Simulation summary

* amorphous In-Ga-Zn oxide (In:Ga:Zn = 2:1:3), O atom (bonded to 1 In, 1 Ga and 2 Zn; to 1 In, 1 Ga and 3 Zn without the defect; 3.08 Å from the defect) at interstitial H (charge -1; as a hydroxyl; nearest metals Zn at 2.5 Å, In at 2.7 Å, Zn at 2.7 Å, Zn at 2.8 Å and In at 3.1 Å): HSE06 on r2SCAN geometries (remark: such values missed their lab check; a learned potential made the glass; metals trap two of the electrons, and in HSE06 such forms are almost never as stable as charge +1; includes a lasting rearrangement of the glass) ¹⁷O quadrupole coupling C_Q (eQV_zz/h) 2.50 MHz
* amorphous ternary oxide containing indium and gallium in a mole ratio of 1 to 5, O atom (neighbours Ga at 1.86 Å (which has 4 O), Ga at 1.92 Å (3 O), Ga at 1.98 Å (5 O); 2.4 Å from the defect) at an O vacancy (charge 0; the missing O was bonded to 1 In and 2 Ga; nearest metals In at 1.4 Å, Ga at 1.5 Å, Ga at 2.5 Å, In at 3.4 Å and Ga at 3.6 Å): DFT (r2SCAN) (remark: such values missed their lab check; a learned potential made the glass) ¹⁷O quadrupole coupling C_Q (eQV_zz/h) 5.87 MHz, quadrupolar asymmetry parameter η_Q 0.42
* non-crystalline Ga2O3, O atom (neighbours Ga at 1.77 Å (which has 4 O), Ga at 1.83 Å (4 O), Ga at 2.19 Å (6 O); 3.29 Å from the defect) at an O vacancy holding one H (charge +1; as H on metal; the missing O was bonded to 3 Ga; nearest metals Ga at 1.7 Å, Ga at 1.9 Å, Ga at 2.8 Å, Ga at 2.9 Å and Ga at 3.2 Å): DFT (r2SCAN) (remark: such values missed their lab check; a learned potential made the glass) ¹⁷O quadrupole coupling C_Q (eQV_zz/h) 5.32 MHz, quadrupolar asymmetry parameter η_Q 0.79
* amorphous ternary oxide containing gallium and zinc in a mole ratio of 5 to 1, O atom (bonded to 3 Ga; 3.89 Å from the defect) at an O vacancy (charge +2; the missing O was bonded to 3 Ga; nearest metals Ga at 2.0 Å, Ga at 2.2 Å, Ga at 2.2 Å, Ga at 3.1 Å and Ga at 3.6 Å): DFT (r2SCAN) (remark: such values missed their lab check; a learned potential made the glass) ¹⁷O quadrupole coupling C_Q (eQV_zz/h) 4.74 MHz, quadrupolar asymmetry parameter η_Q 0.05
* amorphous In-Ga-Zn oxide (In:Ga:Zn = 3:2:1), O atom (bonded to 3 In; 2.91 Å from the defect) at an O vacancy holding one H (charge -1; as H on metal; the missing O was bonded to 2 In, 1 Ga and 1 Zn; nearest metals Ga at 1.9 Å, Zn at 2.1 Å, In at 2.2 Å, In at 2.4 Å and In at 3.6 Å): HSE06 on r2SCAN geometries (remark: such values missed their lab check; a learned potential made the glass; it may ionize in a larger cell; metals trap two of the electrons, and in HSE06 such forms are almost never as stable as charge +1) ¹⁷O quadrupole coupling C_Q (eQV_zz/h) 5.73 MHz
* amorphous ternary oxide containing indium and gallium in a mole ratio of 1 to 2, O atom (bonded to 1 In and 2 Ga; 3.69 Å from the defect) at an O vacancy (charge +2; the missing O was bonded to 2 In and 2 Ga; nearest metals Ga at 2.3 Å, In at 2.4 Å, Ga at 2.4 Å, In at 2.4 Å and Ga at 3.3 Å): LAK on r2SCAN geometries (remark: such values missed their lab check; a learned potential made the glass) ¹⁷O quadrupole coupling C_Q (eQV_zz/h) 5.28 MHz
* amorphous ternary oxide containing indium and gallium in a mole ratio of 1 to 1, O atom (bonded to 1 In and 2 Ga; 2.73 Å from the defect) at an O vacancy (charge 0; the missing O was bonded to 3 In and 1 Ga; nearest metals In at 1.7 Å, Ga at 1.8 Å, In at 2.2 Å, In at 2.6 Å and Ga at 3.0 Å): DFT (r2SCAN) (remark: such values missed their lab check; a learned potential made the glass) ¹⁷O quadrupole coupling C_Q (eQV_zz/h) 5.84 MHz, quadrupolar asymmetry parameter η_Q 0.53
* amorphous ternary oxide containing indium and zinc in a mole ratio of 1 to 1, O atom (bonded to 1 In and 2 Zn; to 2 In and 2 Zn without the defect; 3.81 Å from the defect) at interstitial H (charge -1; as a hydroxyl; nearest metals Zn at 2.4 Å, Zn at 2.5 Å, Zn at 2.8 Å, Zn at 2.8 Å and Zn at 2.8 Å): LAK on r2SCAN geometries (remark: such values missed their lab check; a learned potential made the glass; it may ionize in a larger cell; metals trap two of the electrons, and in HSE06 such forms are almost never as stable as charge +1; the sign means little, as η is near 1) ¹⁷O quadrupole coupling C_Q (eQV_zz/h) 2.46 MHz
* amorphous InGaZnO4 of low density (5.24 g/cm³), O atom (bonded to 2 Ga and 1 Zn; 2.50 Å from the defect) at interstitial H (charge -1; as a hydroxyl; nearest metals Zn at 2.5 Å, Zn at 2.6 Å, In at 2.8 Å, Ga at 2.9 Å and Zn at 3.1 Å): DFT (r2SCAN) (remark: such values missed their lab check; a learned potential made the glass; the structure isn't a minimum in HSE06; metals trap two of the electrons, and in HSE06 such forms are almost never as stable as charge +1) ¹⁷O quadrupole coupling C_Q (eQV_zz/h) 5.23 MHz, quadrupolar asymmetry parameter η_Q 0.85
* amorphous ternary oxide containing gallium and zinc in a mole ratio of 2 to 1, O atom (bonded to 2 Ga and 2 Zn at 1.94 to 2.04 Å), non-defective cell, melt-quench realization 8: HSE06 on r2SCAN geometries (remark: such values missed their lab check; a learned potential made the glass) ¹⁷O quadrupole coupling C_Q (eQV_zz/h) -2.25 MHz
* amorphous In-Ga-Zn oxide (In:Ga:Zn = 1:3:6), O atom (bonded to 1 Ga and 2 Zn; 3.30 Å from the defect) at an O vacancy holding two H (charge 0; as two H on metals; the missing O was bonded to 4 Zn; nearest metals Zn at 1.8 Å, Zn at 2.1 Å, Zn at 2.4 Å, Zn at 2.8 Å and Ga at 3.4 Å): HSE06 on r2SCAN geometries (remark: such values missed their lab check; a learned potential made the glass) ¹⁷O quadrupole coupling C_Q (eQV_zz/h) 5.28 MHz
* amorphous In-Ga oxide (In:Ga = 2:1), O atom (bonded to 4 In; 3.77 Å from the defect) (the lower in coupling of 2 such) at an O vacancy with one H 4.3 Å away (charge -1; as H on metal; the missing O was bonded to 2 In and 1 Ga; the metals nearest to the vacant site are In at 1.8 Å, In at 2.0 Å, In at 2.2 Å, In at 2.3 Å and In at 3.8 Å): HSE06 on r2SCAN geometries (remark: such values missed their lab check; a learned potential made the glass; it may ionize in a larger cell; metals trap two of the electrons, and in HSE06 such forms are almost never as stable as charge +1) ¹⁷O quadrupole coupling C_Q (eQV_zz/h) -2.31 MHz
* amorphous ternary oxide containing indium and zinc in a mole ratio of 2 to 1, O atom (neighbours Zn at 1.99 Å (which has 4 O), In at 2.09 Å (6 O), In at 2.11 Å (4 O), In at 2.22 Å (6 O); 3.51 Å from the defect) at an O vacancy (charge 0; the missing O was bonded to 3 In; nearest metals In at 1.7 Å, In at 2.1 Å, In at 3.4 Å, In at 3.6 Å and In at 3.8 Å): DFT (r2SCAN) (remark: such values missed their lab check; a learned potential made the glass; it may ionize in a larger cell) ¹⁷O quadrupole coupling C_Q (eQV_zz/h) 3.14 MHz, quadrupolar asymmetry parameter η_Q 0.72
* amorphous Ga-Zn oxide (Ga:Zn = 1:1), O atom (bonded to 1 Ga and 2 Zn; 3.05 Å from the defect) at interstitial H (charge -1; as a hydroxyl; nearest metals Zn at 2.4 Å, Zn at 2.5 Å, Ga at 2.6 Å, Zn at 2.7 Å and Ga at 2.9 Å): LAK on r2SCAN geometries (remark: such values missed their lab check; a learned potential made the glass; metals trap two of the electrons) ¹⁷O quadrupole coupling C_Q (eQV_zz/h) -4.40 MHz
* amorphous In-Ga-Zn oxide (In:Ga:Zn = 1:4:1), O atom (bonded to 1 In and 3 Ga; to 1 In and 2 Ga without the defect; 3.20 Å from the defect) at an O vacancy holding two H (charge +2; as one H on metal and a hydroxyl; the missing O was bonded to 2 Ga and 1 Zn; nearest metals Ga at 1.8 Å, Ga at 1.9 Å, Zn at 2.6 Å, Ga at 2.9 Å and Ga at 3.7 Å): LAK on r2SCAN geometries (remark: such values missed their lab check; a learned potential made the glass) ¹⁷O quadrupole coupling C_Q (eQV_zz/h) 3.04 MHz
* In-Ga-Zn oxide (amorphous, 10:1:1 metal atomic ratio), O atom (bonded to 2 In and 1 Ga at 1.81 to 2.11 Å) (the higher in coupling of 2 such), non-defective cell, melt-quench realization 5: DFT (r2SCAN) (remark: such values missed their lab check; a learned potential made the glass) ¹⁷O quadrupole coupling C_Q (eQV_zz/h) 5.05 MHz, quadrupolar asymmetry parameter η_Q 0.33
* amorphous Ga-Zn oxide (Ga:Zn = 1:5), O atom (bonded to 1 Ga and 3 Zn; 2.89 Å from the defect) at an O vacancy with one H 2.3 Å away (charge -1; as H on metal; the missing O was bonded to 1 Ga and 3 Zn; the metals nearest to the vacant site are Zn at 1.3 Å, Ga at 1.5 Å, Zn at 2.0 Å, Zn at 2.4 Å and Zn at 3.5 Å): LAK on r2SCAN geometries (remark: such values missed their lab check; a learned potential made the glass; metals trap two of the electrons, and in HSE06 such forms are almost never as stable as charge +1) ¹⁷O quadrupole coupling C_Q (eQV_zz/h) -1.80 MHz
* amorphous ternary oxide containing indium and zinc in a mole ratio of 1 to 2, O atom (bonded to 3 In and 1 Zn; 3.22 Å from the defect) at an O vacancy with two H 4.3 Å away (charge 0; as two H on metals; the missing O was bonded to 4 In; the metals nearest to the vacant site are In at 2.2 Å, In at 2.7 Å, In at 2.7 Å, In at 2.9 Å and Zn at 3.0 Å): LAK on r2SCAN geometries (remark: such values missed their lab check; a learned potential made the glass; includes a lasting rearrangement of the glass) ¹⁷O quadrupole coupling C_Q (eQV_zz/h) 2.04 MHz
* In-Ga-Zn oxide (amorphous, 5:1:6 metal atomic ratio), O atom (bonded to 1 In and 3 Zn; 3.20 Å from the defect) at an O vacancy (charge 0; the missing O was bonded to 1 In and 2 Zn; nearest metals In at 1.3 Å, Zn at 1.7 Å, Zn at 2.7 Å, Zn at 2.8 Å and Zn at 3.2 Å): LAK on r2SCAN geometries (remark: such values missed their lab check; a learned potential made the glass; includes a lasting rearrangement of the glass) ¹⁷O quadrupole coupling C_Q (eQV_zz/h) 2.16 MHz
* amorphous ternary oxide containing indium and zinc in a mole ratio of 1 to 3, O atom (bonded to 1 In and 3 Zn; 3.56 Å from the defect) at an O vacancy (charge +2; the missing O was bonded to 4 Zn; nearest metals Zn at 2.2 Å, Zn at 2.4 Å, Zn at 2.5 Å, Zn at 2.8 Å and Zn at 3.5 Å): LAK on r2SCAN geometries (remark: such values missed their lab check; a learned potential made the glass) ¹⁷O quadrupole coupling C_Q (eQV_zz/h) -1.34 MHz
* amorphous In-Zn oxide (In:Zn = 1:5), O atom (bonded to 4 Zn at 1.94 to 2.03 Å) (the lower in coupling of 2 such), defect-free, quenched sample 5: DFT (r2SCAN) (remark: such values missed their lab check; a learned potential made the glass) ¹⁷O quadrupole coupling C_Q (eQV_zz/h) -1.78 MHz, quadrupolar asymmetry parameter η_Q 0.43
* In-Ga-Zn oxide (amorphous, 3:1:1 metal atomic ratio), O atom (bonded to 4 In; 3.55 Å from the defect) at an O vacancy holding one H (charge -1; as H on metal; the missing O was bonded to 2 In and 1 Ga; nearest metals In at 2.0 Å, Ga at 2.2 Å, In at 2.3 Å, In at 3.4 Å and Ga at 3.6 Å): DFT (r2SCAN) (remark: such values missed their lab check; a learned potential made the glass; metals trap two of the electrons, and in HSE06 such forms are almost never as stable as charge +1) ¹⁷O quadrupole coupling C_Q (eQV_zz/h) 2.96 MHz, quadrupolar asymmetry parameter η_Q 0.46
* amorphous In-Ga-Zn oxide (In:Ga:Zn = 2:3:1), O atom (bonded to 1 In, 2 Ga and 1 Zn; 2.72 Å from the defect) at an O vacancy (charge 0; the missing O was bonded to 3 In; nearest metals In at 1.8 Å, In at 2.0 Å, In at 2.5 Å, Zn at 3.4 Å and Ga at 3.5 Å): LAK on r2SCAN geometries (remark: such values missed their lab check; a learned potential made the glass) ¹⁷O quadrupole coupling C_Q (eQV_zz/h) 1.77 MHz
* amorphous ternary oxide containing indium and zinc in a mole ratio of 5 to 1, O atom (bonded to 1 In and 2 Zn; 1.98 Å from the defect) at interstitial H (charge +1; as a hydroxyl; nearest metals Zn at 2.5 Å, In at 2.6 Å, In at 2.7 Å, In at 2.9 Å and In at 3.1 Å): HSE06 on r2SCAN geometries (remark: such values missed their lab check; a learned potential made the glass) ¹⁷O quadrupole coupling C_Q (eQV_zz/h) 3.33 MHz
* In-Ga-Zn oxide (amorphous, 1:2:1 metal atomic ratio), O atom (bonded to 1 In, 1 Ga and 1 Zn at 1.84 to 2.14 Å), non-defective cell, melt-quench realization 7: HSE06 on r2SCAN geometries (remark: such values missed their lab check; a learned potential made the glass) ¹⁷O quadrupole coupling C_Q (eQV_zz/h) 4.84 MHz